{"formula": "La2Y2Ge2O", "sg": "I4/mmm", "xc": "SevenNet-l3i5 (machine-learned potential)", "formation energy [eV/atom]": -1.46}